DFT results

According to rev-vdW-DF2, NO adsorbed on Ru(0001) precovered with 2.9 tmm per nm² (1.02 nm² cell, tmm: trimethylenemethane) has a net Bader charge on the adsorbate of -0.80 e, a work function change on adsorption of 0.32 eV and a highest harmonic wavenumber of the adsorbate of 1299 cm-1.